First-principles data

crystal & space group & case & functional & remark & result \\
\hline
reaction Ru(tmm)* + O* → Ru* + CH2C(CH2)CH2O* on Ru(0001) & - & tmm: trimethylenemethane & harmonic transition-state theory on RPBE//rev-vdW-DF2 & the saddle is only one stage's, and another may be higher; a much lower path may exist; DFT didn't follow the whole path & log10 of the forward rate constant in s⁻¹ (200 °C, per site at unit coverages) -7.1; log10 of the forward rate constant in s⁻¹ (300 °C, per site at unit coverages) -3.5; log10 of the forward rate constant in s⁻¹ (400 °C, per site at unit coverages) -1.0; log10 of the backward rate constant in s⁻¹ (300 °C, per site at unit coverages) 4.8 \\
a single Mo adatom on Cu(100) with Ga in a quarter of its top layer & - & - & r²SCAN+rVV10 & the added element's arrangement is assumed & distance to the nearest Cu atom (at the easiest hop's saddle) 2.48 Å; height above the clean surface's outermost atom (at the easiest hop's saddle) 1.99 Å; Bader charge (at the easiest hop's saddle) 0.33 e; magnitude of its Hirshfeld spin moment (at the easiest hop's saddle) 4.28 μB \\
(100) Ni$_{2}$Si surface & Pnma & outer planes as cut: Ni/Ni/Ni/Ni at depths of 0.0/0.6/1.1/1.7 Å, axes: 5.0 × 3.7 × 7.0 Å & r²SCAN+rVV10//rev-vdW-DF2 & not checked against measurements & surface energy (at mid-range chemical potentials) 3.3 J/m2 \\
the gas-phase reaction SiCl3(CH2CH2CH3) + Si(OCH3)(OSiH3)3 → Si(OSiH3)3(OSiCl2(CH2CH2CH3)) + CH3Cl & - & second reactant: a molecular model of a methoxy group; surface modeled: silica & transition-state theory with Eckart tunneling on ωB97M-V//ωB97X-D3(BJ) & not checked against measurements & log10 of the rate constant in cm³ molecule⁻¹ s⁻¹ (100 °C, high-pressure limit) -49.5; log10 of the rate constant in cm³ molecule⁻¹ s⁻¹ (200 °C, high-pressure limit) -42.7; log10 of the rate constant in cm³ molecule⁻¹ s⁻¹ (300 °C, high-pressure limit) -38.2; log10 of the rate constant in cm³ molecule⁻¹ s⁻¹ (400 °C, high-pressure limit) -35.0 \\
glassy In$_{2}$O$_{3}$ & - & O atom (bonded to 4 In at 2.17 to 2.38 Å), defect-free, melt-quenched sample 3 & HSE06 on r²SCAN geometries & such values missed their lab check; a learned potential made the glass & quadrupole coupling C_Q of ¹⁷O 2.39 MHz \\
gas-phase dissociative electron attachment e⁻ + SnMe2 → SnMe⁻ + CH3 & - & - & CCSD(T)//ωB97X-D3(BJ) & not checked against measurements & thermochemical threshold energy at 0 K 1.44 eV \\
Mo/o-Hf$_{0.5}$Zr$_{0.5}$O$_{2}$/Mo stack in short circuit ((001)-oriented Pca2_1 film, (110)-oriented metal) & - & 8 cation planes thick, ordered alloy, bcc Mo strained to fit the film, abrupt single-domain model, polarization counted from cubic fluorite, with Ta in place of all the outermost cations and 1/2 O added for each outermost cation at its top interface, at the bottom electrode & TASK on r²SCAN+rVV10 geometries & the same calculation in r2SCAN+rVV10 missed its lab check; includes any change in the interface's bonding & change in the electron barrier on polarization switching (pointing away from the electrode minus toward it) 0.16 eV \\
N solutes at the symmetric Σ11 (113)[1$\bar{1}$0] tilt boundary in fcc Ir & - & interstitial, 8.16 solute atoms/nm² & PBEsol + Landauer transport & the same calculation in r2SCAN missed its lab check on pure metals' clean boundaries; may not be converged & specific resistance added to the clean boundary's 0.23 fΩ m²; specific resistance 0.509 fΩ m²; mean electron reflection probability 51.1 %; Landauer conductance per area 1.004 ×10¹⁵ S/m² \\
an isolated pair of neutral He and Ni atoms & - & lowest electronic state found & scalar-relativistic r²SCAN & - & highest occupied orbital energy (0.05 Å apart) -5.85 eV; highest occupied orbital energy (0.07 Å apart) -5.79 eV; highest occupied orbital energy (0.1 Å apart) -5.74 eV; highest occupied orbital energy (0.125 Å apart) -5.73 eV; highest occupied orbital energy (0.15 Å apart) -5.74 eV; highest occupied orbital energy (0.2 Å apart) -5.77 eV \\
rearranged form of α-cristobalite SiO2(101) with NH2, after replacing 1.2 NH2 per nm² by Cl & - & reaction NH2(surface) + 1/2 Cl2(g) → Cl(surface) + 1/2 N2(g) + H2(g), 1.63 nm² slab cell & HSE06//r²SCAN+rVV10 & not checked against measurements; the surface is metastable, as it has a lower form & mean reaction energy (from zero up to this coverage) -0.18 eV \\
Σ65 (810)[001] symmetric tilt grain boundary in fcc Rh & - & - & r2SCAN & - & shortest Rh-Rh distance 2.31 Å \\
amorphous multicomponent oxide with In, Ga and Zn cations in a mole ratio of 2:1:1 & - & Zn atom (neighbours O at 1.94, 1.95, 2.05 and 2.27 Å; H at 1.67 Å; nearest metal In at 2.99 Å; 1.67 Å from the defect) at an O vacancy holding two H (charge +1; as two H on metals; the missing O was bonded to 1 In, 1 Ga and 2 Zn; nearest metals In at 1.8 Å, Zn at 2.2 Å, Zn at 2.2 Å, Ga at 2.3 Å and Zn at 3.5 Å) & HSE06 on r²SCAN geometries & a learned potential made the glass; the structure isn't a minimum in HSE06; this form is never the stable one in HSE06 & net s spin on the atom (in its PAW sphere) -0.013 electrons; net p spin on the atom (in its PAW sphere) 0.015 electrons; net d spin on the atom (in its PAW sphere) 0.065 electrons \\
H/Si(110) (1 ML, one H on each top Si) & - & surface Si atom (bonded to 3 Si, and to C of the adsorbate; level with the adsorbate-free surface's top heavy atom) beside reacted CF2 (turned into CHF2 (with H from the slab, on Si)), surface coverage 0.80 nm⁻² & HSE06 ΔSCF on r²SCAN+rVV10 geometries & other products may be lower & core-level Si 2p3/2 binding energy (from the vacuum level of the adsorbate-free surface, calibrated to one measured line) 104.26 eV; core-level Si 2p3/2 binding-energy shift (relative to the substrate's own line) 0.30 eV \\
amorphous In-Zn mixed oxide with a molar In-to-Zn ratio of 1:2 & - & O atom (bonded to 2 In and 2 Zn; 2.86 Å from the defect) at an O vacancy holding two H (charge +2; as one H on metal and a hydroxyl; the missing O was bonded to 2 In and 2 Zn; nearest metals Zn at 2.0 Å, In at 2.1 Å, In at 2.6 Å, Zn at 3.0 Å and Zn at 3.0 Å) & r2SCAN & not checked against measurements; a learned potential made the glass; without the cell's charged background, about 0.2 eV higher per unit of positive charge; with the core hole its sign may differ & initial-state O 1s binding-energy shift (relative to its element's mean in the defect-free film) 0.24 eV; initial-state O 1s binding-energy shift (relative to the same atom without the defect) 0.13 eV \\
wz-BeO with a cation-site Mg concentration of 8.33% & - & no applied stress, one SQS realization with cell contents Be$_{44}$Mg$_{4}$O$_{48}$ & r²SCAN+rVV10 & - & effective coordination number of Be 4.0; mean bond length of Be 1.652 Å; effective coordination number of Mg 4.0; mean bond length of Mg 1.881 Å; effective coordination number of O 3.8; mean bond length of O 1.659 Å \\
gaseous W(CO)5 & - & - & ωB97M-V//PBE0-D3(BJ) & - & ground-state spin multiplicity 1 \\
a-InGaZnO$_{4}$ (cooling rate 270 K/ps) & - & O atom (bonded to 2 In and 1 Zn; 3.43 Å from the defect) at interstitial H (charge -1; as a hydroxyl; nearest metals In at 2.6 Å, In at 2.7 Å, Ga at 2.8 Å, In at 2.8 Å and In at 3.0 Å) & HSE06 on r²SCAN geometries & such values missed their lab check; a learned potential made the glass; metals trap two of the electrons, and in HSE06 such forms are almost never as stable as charge +1; includes a lasting rearrangement of the glass & quadrupole coupling C_Q of ¹⁷O 5.10 MHz \\
isolated neutral F–Hf diatomic system & - & energies in the center-of-mass system, collision at zero impact parameter, lowest state found & scalar-relativistic Hartree-Fock & not checked against measurements; lacks spin-orbit coupling, which matters here & distance of closest approach (at 1 eV) 1.440 Å; distance of closest approach (at 3 eV) 1.395 Å; distance of closest approach (at 10 eV) 1.286 Å; distance of closest approach (at 30 eV) 1.119 Å; distance of closest approach (at 100 eV) 0.891 Å \\
Mo & Im$\bar{3}$m & free-standing 1.12 nm thick (110) film, conduction along [001] at 300 K, 5 atomic planes thick & RPBE on rescaled r²SCAN geometries & not checked against measurements & ballistic conductance per width (Fermi level shifted by -0.2 eV) 19.4 G₀/nm; ballistic conductance per width (Fermi level shifted by -0.1 eV) 19.2 G₀/nm; ballistic conductance per width (Fermi level shifted by +0.1 eV) 22.4 G₀/nm; ballistic conductance per width (Fermi level shifted by +0.2 eV) 24.9 G₀/nm \\
MoNi3 & Pmmn & r2SCAN structure, axes a < c < b & r2SCAN & - & product ρλ of resistivity and mean free path (constant mean free path, along a) 20.4 ×10⁻¹⁶ Ω m²; product ρλ of resistivity and mean free path (constant mean free path, along b) 4.83 ×10⁻¹⁶ Ω m²; product ρλ of resistivity and mean free path (constant mean free path, along c) 28.9 ×10⁻¹⁶ Ω m²; product ρλ of resistivity and mean free path (constant mean free path, from the conductivity's mean over directions) 10.3 ×10⁻¹⁶ Ω m² \\
the reaction ring-C6* → chain-C6* on Si-terminated TaSi2(10-12) & - & chain-C6: a chain of bare carbon atoms, ring-C6: a ring of bare carbon atoms & harmonic transition-state theory on RPBE//rev-vdW-DF2 & the surface itself rearranges & log10 of the forward rate constant in s⁻¹ (200 °C) 7.2; log10 of the forward rate constant in s⁻¹ (300 °C) 8.3; log10 of the forward rate constant in s⁻¹ (400 °C) 9.1; log10 of the backward rate constant in s⁻¹ (300 °C) -0.1 \\
AlH(CH$_{3}$)$_{2}$(ads) on (Al,Ni)-terminated NiAl(110) with CO(ads) already present at 8.5 nm⁻² & - & slab cell with a surface area of 0.94 nm² & RPBE//rev-vdW-DF2 & the same calculation in rev-vdW-DF2 missed its lab check on clean surfaces; it binds differently on the clean surface & change in adsorption energy from the clean surface (positive if weaker) 1.51 eV \\
D019 Al3Y(0001) with a flat, clean surface & - & (1×1) surface cell & r2SCAN & not checked against measurements & fraction of electrons reflected into another band 0.20 \\
gaseous MeC≡CMe & - & name: 2-butyne & binary-encounter-Bethe (BEB) theory on Hartree-Fock orbitals with an ωB97M-V threshold & - & peak total electron-impact ionization cross section 9.77 Å² \\
splitting of SbI(g) into atomic antimony and atomic iodine & - & - & CCSD(T)//ωB97X-D3(BJ) & not checked against measurements & bond dissociation energy at 0 K 1.91 eV \\
CaF$_{2}$ & Fm$\bar{3}$m & B substituting for Ca & DD-RSH-CAM & a lower state may be missing; a further charge may be stable; this method missed its lab check & lowest stable charge -5 e \\
gaseous NiF(acac) & - & name: (acetylacetonato)fluoronickel & ωB97M-V without VV10//ωB97X-D3(BJ) & - & dipole moment 5.91 D \\
free-standing Hf$_{0.5}$Zr$_{0.5}$O$_{2}$ slab (parent phase: polar orthorhombic Pca21, orientation: (011), cation layers: 8) & - & polarization along the c axis, alternating Hf/Zr layers, per 37 Å² surface cell: 2 adsorbed H$_{2}$O per side, 1 H⁺ moved from the positive to the negative side & one-shot HSE06 on r²SCAN+rVV10 orbitals and geometries & not checked against measurements & surface energy (mean of both faces, relative to the crystal and free H2O at 0 K) 0.3 J/m2; energy relative to the bulk monoclinic (P21/c) phase and free H2O at 0 K 146.4 meV per cation; energy of the crystal that it was cut from relative to the bulk monoclinic (P21/c) phase 66.1 meV per cation \\
[VO(HO$_{2}$)(O$_{2}$)(H$_{2}$O)] species in an aqueous medium & - & roughly pentagonal pyramidal, singlet, ligand bound by 3 O and 1 OH, protonated at coordinated O; ligand, in any protonation state: peroxide & B3LYP-D4/C-PCM with no outer waters & - & O-H bond length of the most positive H 0.983 Å; zero-point energy 139.4 kJ/mol; coordination number of V 6 \\
sinoite (Si$_{2}$N$_{2}$O) & - & O-on-N antisite, charge -2, spin 1/2, about C1 symmetry, nucleus: Si with 2 O at 1.66 to 1.78 Å and 2 N at 1.80 to 1.82 Å, with the most spin & DD-PBE0 on HSE06 geometries & this charge is never the stable one; the isotropic part lacks core polarization & isotropic ²⁹Si hyperfine coupling a -542 MHz; axial ²⁹Si hyperfine coupling b (A∥ = a + 2b) -29.3 MHz \\
bare W(110) vs. amorphous Si$_{3}$N$_{4}$ (4.3 nm⁻² NH$_{2}$, 4.3 nm⁻² NH) & - & initial uptake of bis(diethylamino)silane after the inhibitor (dimethylamino)trimethylsilane (100 Pa; a layer with a one-molecule gap in each cell wherever it stays), precursor pressure of 10 Pa & transition-state theory on r²SCAN+rVV10 (no better than guessing on published processes) & this method missed its lab check on sticking probabilities; first steps on ideal surfaces, not a film's selectivity; one patch of a glass that a learned potential made; the slab has a lower form; this approach missed its lab check on selectivity; uptake on W(110) may be too high & log10 of the uptake rate on W(110) over that on Si3N4 (150 °C) 13.0; log10 of the uptake rate on W(110) over that on Si3N4 (250 °C) 11.9; log10 of the uptake rate on W(110) over that on Si3N4 (350 °C) 11.2 \\
adsorbed SiI$_{3}$ on the Si-terminated (011) facet of PtSi (axes chosen so that b < a < c) & - & - & rev-vdW-DF2 & this method missed its lab check; a pose with a barely broken bond is lower; some starts fell apart, so it may be short-lived & formation energy (against HI(g), SiH4(g) and H2(g)) -3.49 eV \\